Relaxed structures from a DFT study of Bi on As's site at the As core of the perfect 60° dislocation in GaAs (F-43m)

They can include metastable forms and reference structures, such as a clean host or a free molecule. Learned potentials proposed many of the starting structures, and made any amorphous part.

The defect in the dipole's cell (As287BiGa288), relaxed in r2SCAN:
576
Lattice="18.9511 -19.7375 -0.8986 22.6495 19.7375 0.508 0 0 16.0337" pbc="T T T"
As 24.833 -0.431 -0.211
As 23.022 -3.706 0.031
Ga 18.37 -2.879 0.036
Ga 25.327 -2.868 0.03
As 16.132 -3.758 0.117
As 20.645 -16.861 0.193
Ga 23.028 -16.028 0.186
As 23.19 -13.559 0.226
Ga 25.553 -12.765 0.245
As 25.606 -10.273 0.233
Ga 20.929 -9.451 0.222
As 20.877 -6.99 0.171
As 27.956 -6.918 0.216
Ga 16.277 -6.205 0.234
Ga 23.183 -6.17 0.151
As 30.333 -3.434 0.195
Ga 16.124 -16.038 0.255
As 16.279 -13.586 0.316
Ga 18.581 -12.739 0.256
As 18.624 -10.283 0.263
Ga 27.95 -9.436 0.28
Ga 30.296 -5.989 0.279
Ga 14.081 -9.51 0.385
As 14.03 -7.095 0.391
Ga 11.67 -3.271 0.364
As 11.785 -10.289 0.494
Ga 32.868 -2.737 0.492
Ga 9.457 -6.392 0.593
As 40.414 -0.437 0.648
As 7.145 -7.066 0.701
As 9.426 -4.007 0.698
As 33.493 -0.317 0.733
Ga 35.901 0.448 0.682
As 36.461 2.868 0.827
Ga 5.156 -2.859 0.853
Ga 34.446 7.043 0.948
Ga 1.186 0.441 1.023
Ga 32.141 3.969 1.001
As 5.682 -0.432 1.055
Ga 8.094 0.393 1.07
As 8.835 2.774 1.121
As 29.905 3.111 1.138
As 32.133 6.357 1.05
Ga 29.808 10.267 1.149
Ga 27.564 7.072 1.234
As 27.517 9.489 1.246
Ga 11.383 3.509 1.329
As 11.319 6.04 1.275
Ga 13.665 6.946 1.346
As 13.659 9.461 1.286
Ga 22.977 10.286 1.346
Ga 25.326 13.59 1.327
Ga 25.453 3.745 1.415
As 18.422 6.17 1.419
As 25.316 6.188 1.351
Ga 20.726 6.994 1.409
As 20.674 9.454 1.376
Ga 16.006 10.284 1.355
As 23.023 12.741 1.371
As 16.06 12.769 1.356
Ga 18.42 13.563 1.393
As 25.488 16.042 1.403
As 16.293 2.859 1.498
As 23.221 2.862 1.515
Ga 18.592 3.707 1.513
As 18.611 16.025 1.451
Ga 20.985 16.865 1.452
As 14.542 -0.499 1.716
Ga 16.775 0.416 1.75
As 21.401 -0.438 1.797
As 28.276 -0.356 1.782
Ga 23.649 0.426 1.76
Ga 21.814 -2.881 2.014
As 19.54 -3.72 2.058
As 26.606 -3.655 2.078
Ga 14.955 -2.948 2.088
Ga 28.949 -2.769 2.13
Ga 30.269 0.908 2.067
As 17.199 -16.886 2.244
Ga 19.535 -16.02 2.204
Ga 22.04 -12.731 2.231
As 22.093 -10.265 2.228
Ga 24.423 -9.45 2.227
As 17.429 -7.014 2.239
As 24.389 -6.974 2.171
Ga 19.708 -6.175 2.174
Ga 26.716 -6.135 2.198
As 19.71 -13.561 2.252
Ga 15.188 -12.742 2.339
As 29.116 -10.306 2.307
Ga 17.488 -9.462 2.276
As 31.472 -6.882 2.315
As 15.209 -10.311 2.374
Ga 12.883 -6.293 2.407
As 12.772 -3.875 2.404
Ga 10.642 -9.52 2.522
Ga 33.848 -6.117 2.456
As 34.004 -3.634 2.503
As 10.612 -7.119 2.574
Ga 36.438 -2.86 2.56
Ga 6.073 -6.21 2.733
As 36.952 -0.43 2.673
Ga 39.331 0.422 2.655
As 6.156 -3.777 2.827
Ga 8.463 -3.102 2.759
Ga 32.569 0.733 2.782
Ga 35.465 3.791 2.851
As 35.542 6.212 2.932
As 9.084 -0.736 3.007
As 2.244 -0.413 3.026
As 33.174 3.087 2.973
Ga 4.62 0.439 3.054
As 5.204 2.865 3.089
Ga 7.655 3.632 3.128
Ga 31.001 7.116 3.079
As 30.967 9.517 3.132
Ga 28.766 3.907 3.162
As 7.759 6.123 3.159
As 28.722 6.313 3.221
Ga 10.134 6.907 3.258
As 24.115 9.459 3.342
Ga 12.486 10.327 3.27
Ga 26.395 10.307 3.268
As 26.423 12.743 3.312
As 12.69 2.73 3.361
As 26.604 2.915 3.426
As 14.888 6.136 3.372
As 21.891 6.166 3.418
Ga 17.217 6.977 3.409
Ga 24.168 7.011 3.361
As 17.181 9.452 3.367
Ga 19.51 10.269 3.38
As 19.566 12.733 3.394
Ga 21.894 13.565 3.385
As 22.083 16.022 3.446
Ga 24.416 16.89 3.422
As 19.785 2.864 3.545
Ga 15.015 3.655 3.455
Ga 22.055 3.711 3.505
Ga 13.188 0.275 3.555
Ga 27.055 0.502 3.739
As 17.947 -0.44 3.793
As 24.838 -0.431 3.807
Ga 20.2 0.419 3.759
As 23.026 -3.708 4.046
Ga 18.352 -2.882 4.037
Ga 25.33 -2.868 4.043
As 16.108 -3.745 4.124
As 20.639 -16.86 4.198
Ga 23.021 -16.018 4.194
As 23.188 -13.552 4.234
As 25.605 -10.268 4.242
Ga 20.931 -9.453 4.233
As 20.879 -6.992 4.185
As 27.956 -6.917 4.227
Ga 16.271 -6.192 4.24
Ga 23.185 -6.171 4.163
As 30.334 -3.434 4.205
Ga 16.126 -16.041 4.264
As 16.281 -13.589 4.328
Ga 25.551 -12.758 4.258
Ga 18.583 -12.74 4.266
As 18.627 -10.284 4.276
Ga 27.95 -9.436 4.293
Ga 30.296 -5.989 4.289
Ga 14.075 -9.492 4.388
As 14.02 -7.071 4.396
Ga 11.641 -3.03 4.414
As 11.143 -0.654 4.368
As 11.786 -10.286 4.506
Ga 32.868 -2.737 4.502
Ga 9.473 -6.373 4.609
As 40.39 -0.439 4.648
As 7.159 -7.05 4.715
As 9.464 -3.989 4.725
As 33.495 -0.317 4.742
Ga 35.903 0.448 4.692
As 36.461 2.869 4.836
Ga 5.16 -2.858 4.857
As 5.704 -0.442 5.038
Ga 8.149 0.32 5.003
Ga 1.149 0.446 5.02
Ga 32.142 3.971 5.01
Ga 34.448 7.045 4.958
As 8.824 2.741 5.128
As 29.907 3.111 5.147
As 32.135 6.359 5.06
Ga 27.566 7.077 5.243
Ga 29.816 10.281 5.159
Ga 11.351 3.459 5.311
As 11.315 6.009 5.279
As 13.655 9.448 5.294
As 27.524 9.496 5.256
Ga 25.326 13.588 5.333
Ga 25.453 3.746 5.424
As 18.41 6.157 5.427
As 25.319 6.19 5.361
Ga 13.651 6.927 5.352
Ga 20.716 6.986 5.416
As 20.668 9.446 5.384
Ga 15.999 10.274 5.363
Ga 22.973 10.283 5.354
As 23.022 12.738 5.378
As 16.056 12.761 5.364
Ga 18.415 13.557 5.4
As 25.492 16.039 5.405
As 16.263 2.841 5.504
As 23.22 2.862 5.525
Ga 18.565 3.693 5.52
As 18.604 16.02 5.457
Ga 20.975 16.861 5.457
As 14.463 -0.525 5.657
Ga 16.696 0.396 5.733
As 21.379 -0.437 5.803
As 28.283 -0.356 5.792
Ga 23.633 0.425 5.767
Ga 21.802 -2.88 6.02
As 19.525 -3.715 6.064
As 26.61 -3.655 6.089
Ga 14.93 -2.926 6.111
Ga 28.952 -2.769 6.141
Ga 30.273 0.909 6.08
Ga 19.537 -16.022 6.214
Ga 22.042 -12.733 6.243
As 22.095 -10.267 6.239
Ga 24.424 -9.451 6.239
As 17.421 -7.007 6.247
As 24.392 -6.975 6.182
Ga 19.701 -6.171 6.181
Ga 26.717 -6.135 6.208
As 17.202 -16.891 6.252
As 19.712 -13.563 6.262
Ga 15.187 -12.735 6.344
As 29.116 -10.32 6.315
Ga 17.485 -9.456 6.284
As 31.471 -6.887 6.323
As 15.204 -10.301 6.377
Ga 12.868 -6.268 6.409
As 12.745 -3.853 6.401
Ga 10.64 -9.518 6.534
Ga 33.846 -6.122 6.464
As 34.004 -3.637 6.511
As 10.61 -7.12 6.591
Ga 36.437 -2.863 6.569
Ga 6.068 -6.207 6.743
As 36.953 -0.433 6.684
Ga 39.332 0.418 6.668
As 6.146 -3.778 6.836
Ga 8.45 -3.095 6.773
Ga 32.573 0.735 6.793
Ga 35.467 3.792 6.861
As 35.542 6.215 6.941
As 9.008 -0.725 7.046
As 2.211 -0.418 7.005
Ga 4.575 0.444 7.003
As 33.177 3.088 6.983
As 5.195 2.862 7.086
Ga 7.649 3.619 7.132
Ga 31 7.118 7.087
As 30.966 9.518 7.141
Ga 28.766 3.908 7.169
As 7.756 6.114 7.161
As 28.722 6.314 7.229
Ga 10.134 6.885 7.263
As 24.111 9.456 7.35
Ga 12.483 10.319 7.277
Ga 26.392 10.306 7.276
As 26.419 12.74 7.32
As 12.666 2.705 7.358
As 26.605 2.915 7.433
As 14.877 6.123 7.38
As 21.885 6.161 7.425
Ga 17.205 6.967 7.417
Ga 24.163 7.008 7.368
As 17.175 9.444 7.375
Ga 19.504 10.263 7.388
As 19.561 12.727 7.401
Ga 21.889 13.561 7.39
As 22.074 16.017 7.449
Ga 24.406 16.885 7.419
Ga 13.138 0.239 7.54
As 19.77 2.86 7.55
Ga 14.986 3.638 7.463
Ga 22.045 3.705 7.511
Ga 27.054 0.501 7.743
As 17.894 -0.441 7.789
As 24.837 -0.431 7.808
Ga 20.158 0.414 7.761
Ga 18.333 -2.877 8.044
Ga 25.326 -2.869 8.048
As 16.092 -3.742 8.136
As 23.021 -3.707 8.051
As 20.641 -16.864 8.207
Ga 23.024 -16.03 8.201
As 23.19 -13.561 8.243
Ga 20.93 -9.452 8.241
As 20.877 -6.991 8.191
As 27.957 -6.921 8.235
Ga 23.183 -6.171 8.17
As 30.336 -3.435 8.213
Ga 16.128 -16.045 8.27
As 16.284 -13.594 8.328
Ga 25.555 -12.768 8.264
Ga 18.584 -12.74 8.274
As 18.626 -10.282 8.281
As 25.607 -10.276 8.251
Ga 27.951 -9.441 8.298
Ga 16.262 -6.186 8.251
Ga 30.297 -5.991 8.297
Ga 14.07 -9.483 8.391
As 14.009 -7.061 8.396
Ga 11.613 -3.019 8.418
As 11.083 -0.648 8.389
As 11.784 -10.284 8.517
Ga 32.871 -2.737 8.51
Ga 9.465 -6.361 8.621
As 7.155 -7.051 8.723
As 9.442 -3.984 8.746
As 40.401 -0.441 8.66
Ga 35.907 0.446 8.702
As 33.499 -0.318 8.751
As 36.463 2.867 8.844
Ga 5.131 -2.868 8.861
As 5.566 -0.44 9.002
Ga 7.951 0.267 9.004
Ga 1.166 0.441 9.03
Ga 32.142 3.971 9.018
Ga 34.447 7.047 8.967
As 8.782 2.693 9.122
As 32.134 6.36 9.068
As 29.907 3.111 9.155
Ga 27.565 7.077 9.25
Ga 29.813 10.281 9.167
Ga 11.318 3.408 9.312
As 11.309 5.979 9.289
As 13.651 9.44 9.301
As 27.521 9.495 9.263
Ga 25.317 13.583 9.339
Ga 25.452 3.745 9.43
As 18.405 6.151 9.435
As 25.317 6.189 9.367
Ga 13.641 6.915 9.359
Ga 20.711 6.982 9.424
As 20.665 9.442 9.391
Ga 15.995 10.27 9.369
Ga 22.969 10.279 9.361
As 23.014 12.733 9.385
As 16.054 12.758 9.371
Ga 18.414 13.556 9.408
As 25.47 16.032 9.408
As 16.251 2.834 9.511
As 23.219 2.862 9.529
Ga 18.555 3.685 9.528
As 18.605 16.019 9.465
Ga 20.977 16.86 9.465
As 14.396 -0.524 9.723
Ga 16.645 0.383 9.746
As 21.38 -0.438 9.792
As 28.279 -0.357 9.799
Ga 23.633 0.425 9.765
Ga 21.798 -2.88 10.024
As 19.52 -3.713 10.066
As 26.607 -3.656 10.094
Ga 14.917 -2.917 10.125
Ga 28.951 -2.77 10.147
Ga 30.272 0.908 10.084
Ga 19.539 -16.026 10.223
Ga 22.042 -12.736 10.249
As 22.094 -10.269 10.246
Ga 24.424 -9.453 10.244
As 24.39 -6.977 10.188
Ga 19.7 -6.168 10.185
Ga 26.716 -6.136 10.214
As 17.202 -16.889 10.263
As 19.712 -13.566 10.27
Ga 15.19 -12.747 10.343
As 29.117 -10.32 10.321
Ga 17.486 -9.455 10.29
As 17.421 -7.005 10.251
As 31.472 -6.886 10.33
As 15.211 -10.317 10.366
Ga 12.857 -6.271 10.412
As 12.735 -3.858 10.4
Ga 10.636 -9.514 10.545
Ga 33.848 -6.12 10.471
As 34.007 -3.636 10.52
As 10.598 -7.116 10.604
Ga 36.442 -2.861 10.578
Ga 6.063 -6.201 10.747
As 36.961 -0.432 10.694
Ga 39.343 0.418 10.68
As 6.146 -3.776 10.834
Ga 8.425 -2.991 10.76
Ga 32.572 0.733 10.799
As 9.065 -0.664 10.912
Ga 35.466 3.789 10.868
As 35.543 6.21 10.947
As 2.217 -0.419 11.031
Ga 4.58 0.436 11.039
As 33.176 3.086 10.99
As 5.197 2.854 11.1
Ga 7.659 3.608 11.124
Ga 30.998 7.117 11.095
As 30.963 9.517 11.149
Ga 28.764 3.906 11.176
As 7.758 6.105 11.173
As 28.72 6.312 11.236
Ga 10.134 6.886 11.26
Ga 12.484 10.321 11.282
Ga 26.391 10.307 11.283
As 26.416 12.74 11.326
As 12.673 2.665 11.376
As 26.602 2.915 11.44
As 14.879 6.121 11.386
As 21.888 6.163 11.431
Ga 17.207 6.969 11.424
Ga 24.165 7.01 11.374
As 17.176 9.445 11.382
As 24.111 9.457 11.357
Ga 19.505 10.265 11.395
As 19.561 12.729 11.409
Ga 21.889 13.562 11.399
Ga 24.405 16.883 11.43
Ga 14.983 3.633 11.471
Ga 22.05 3.709 11.517
As 22.074 16.018 11.46
As 19.779 2.862 11.553
Ga 13.219 0.208 11.747
Ga 27.05 0.5 11.749
As 17.929 -0.438 11.772
As 24.832 -0.432 11.812
Ga 20.184 0.417 11.754
As 16.093 -3.734 12.144
As 23.019 -3.707 12.055
Ga 18.338 -2.875 12.051
Ga 25.325 -2.869 12.054
As 20.643 -16.864 12.22
Ga 23.026 -16.031 12.21
Ga 20.929 -9.452 12.247
As 20.875 -6.99 12.196
As 27.957 -6.92 12.241
Ga 23.182 -6.171 12.177
As 30.335 -3.435 12.221
Ga 16.127 -16.041 12.281
As 16.28 -13.587 12.339
As 23.19 -13.562 12.253
Ga 25.554 -12.768 12.269
Ga 18.582 -12.742 12.281
As 18.625 -10.284 12.288
As 25.606 -10.276 12.258
Ga 27.951 -9.44 12.303
Ga 16.266 -6.184 12.256
Ga 30.297 -5.991 12.304
Ga 14.082 -9.522 12.381
As 14.033 -7.11 12.364
As 11.786 -10.293 12.52
Ga 11.661 -3.089 12.462
Ga 32.871 -2.737 12.518
Ga 9.454 -6.341 12.631
As 11.173 -0.726 12.618
As 7.149 -7.051 12.728
As 9.432 -3.953 12.721
As 40.411 -0.439 12.677
Ga 35.908 0.446 12.709
As 33.498 -0.317 12.759
Ga 5.139 -2.863 12.854
Ga 8.079 0.29 12.898
As 36.462 2.868 12.853
As 5.649 -0.445 13.021
Ga 32.14 3.968 13.025
Ga 34.445 7.04 12.973
Ga 1.18 0.439 13.056
As 8.819 2.714 13.138
As 32.132 6.356 13.074
As 29.904 3.11 13.162
Ga 29.811 10.281 13.174
Ga 11.346 3.462 13.288
As 11.32 6.01 13.296
Ga 27.564 7.076 13.258
As 13.657 9.455 13.308
As 27.519 9.495 13.271
Ga 25.319 13.586 13.345
Ga 25.452 3.745 13.438
As 18.419 6.17 13.441
As 25.317 6.189 13.375
Ga 13.658 6.937 13.36
Ga 20.723 6.993 13.43
As 20.671 9.452 13.399
Ga 16.003 10.279 13.376
Ga 22.974 10.284 13.368
As 23.018 12.738 13.393
As 16.059 12.766 13.38
Ga 18.419 13.56 13.417
As 25.476 16.036 13.418
As 16.288 2.849 13.513
As 23.219 2.862 13.537
Ga 18.581 3.707 13.531
As 18.61 16.023 13.476
Ga 20.984 16.862 13.479
As 14.586 -0.481 13.791
As 21.381 -0.436 13.804
As 28.276 -0.357 13.805
Ga 16.808 0.407 13.774
Ga 23.634 0.424 13.774
Ga 21.803 -2.878 14.032
As 19.527 -3.714 14.072
As 26.606 -3.656 14.101
Ga 30.269 0.906 14.089
Ga 19.538 -16.023 14.232
As 24.389 -6.976 14.195
Ga 19.701 -6.17 14.194
Ga 26.715 -6.136 14.221
Ga 14.95 -2.925 14.159
Ga 28.949 -2.77 14.154
As 17.201 -16.887 14.272
As 19.711 -13.564 14.278
Ga 22.041 -12.735 14.257
As 22.094 -10.268 14.253
As 29.117 -10.313 14.329
Ga 17.485 -9.46 14.297
Ga 24.423 -9.453 14.252
As 17.422 -7.011 14.256
As 31.472 -6.883 14.339
Ga 15.186 -12.737 14.359
As 15.204 -10.305 14.388
Ga 12.913 -6.393 14.399
As 12.819 -4.009 14.377
Ga 10.632 -9.525 14.544
Ga 33.849 -6.118 14.48
As 34.007 -3.634 14.529
As 10.61 -7.127 14.593
Ga 36.441 -2.86 14.587
As 36.959 -0.431 14.703
Ga 39.34 0.42 14.689
Ga 6.048 -6.229 14.755
As 6.098 -3.803 14.846
Ga 8.39 -3.123 14.769
Ga 32.569 0.733 14.806
Ga 35.465 3.79 14.876
As 8.688 -0.699 15.04
As 33.174 3.086 14.998
As 35.542 6.212 14.956
As 2.262 -0.417 15.05
Ga 4.647 0.432 15.055
As 5.208 2.861 15.111
Ga 7.657 3.616 15.125
Ga 30.997 7.111 15.102
Ga 28.763 3.904 15.185
As 7.76 6.111 15.18
As 28.718 6.31 15.244
As 30.96 9.51 15.155
Ga 10.133 6.898 15.269
Ga 12.486 10.325 15.292
Ga 26.387 10.299 15.292
As 26.403 12.731 15.336
Bi 11.325 -0.82 15.421
As 12.747 2.879 15.4
As 26.602 2.914 15.449
As 14.917 6.195 15.394
As 21.889 6.166 15.441
Ga 17.243 7.01 15.433
Ga 24.166 7.009 15.384
As 17.193 9.475 15.392
As 24.108 9.455 15.366
Ga 19.521 10.282 15.405
As 19.571 12.743 15.419
Ga 21.9 13.57 15.41
Ga 24.422 16.89 15.444
Ga 15.088 3.736 15.478
Ga 22.055 3.712 15.527
As 22.087 16.025 15.472
As 19.786 2.866 15.564
Ga 13.555 0.583 15.739
As 17.978 -0.439 15.825
Ga 20.22 0.424 15.79
Ga 27.05 0.499 15.758
